{"compound": "shcherbinaite (vanadia)", "system": "at 600 K", "method": "r2SCAN+rVV10", "median free path (heat carriers) [nm]": 5.0, "median speed (heat carriers) [km/s]": 3.3, "median lifetime (heat carriers) [ps]": 1.5}
{"compound": "Li2BaMg(PO4)2", "space_group": "P-3", "system": "at 600 K", "method": "r2SCAN meta-GGA", "median free path (heat carriers) [nm]": 12, "median speed (heat carriers) [km/s]": 3.5, "median lifetime (heat carriers) [ps]": 2.9}
{"compound": "Ce3MgAlS7", "space_group": "P63", "system": "at 600 K", "method": "r2SCAN meta-GGA", "median free path (heat carriers) [nm]": 20, "median speed (heat carriers) [km/s]": 2.4, "median lifetime (heat carriers) [ps]": 6.6}
{"compound": "AlBaSiH", "space_group": "P3m1, #156", "system": "at 600 K", "method": "r2SCAN meta-GGA", "median free path (heat carriers) [nm]": 51, "median speed (heat carriers) [km/s]": 2.9, "median lifetime (heat carriers) [ps]": 17}
{"compound": "Nb2Al", "space_group": "P42/mnm", "system": "at 600 K", "method": "r2SCAN meta-GGA", "median free path (heat carriers) [nm]": 48, "median speed (heat carriers) [km/s]": 3.4, "median lifetime (heat carriers) [ps]": 14}
{"compound": "Sr2PN3", "space_group": "Cmce, #64", "system": "at 600 K", "method": "r2SCAN meta-GGA", "median free path (heat carriers) [nm]": 26, "median speed (heat carriers) [km/s]": 3.2, "median lifetime (heat carriers) [ps]": 6.0}
{"compound": "wurtzite-stannite MgCu2SiS4", "system": "at 600 K", "method": "r2SCAN meta-GGA", "median free path (heat carriers) [nm]": 58, "median speed (heat carriers) [km/s]": 2.7, "median lifetime (heat carriers) [ps]": 19}
{"compound": "Sr3IrO6", "space_group": "R-3", "system": "at 600 K", "method": "r2SCAN meta-GGA", "median free path (heat carriers) [nm]": 31, "median speed (heat carriers) [km/s]": 2.5, "median lifetime (heat carriers) [ps]": 12}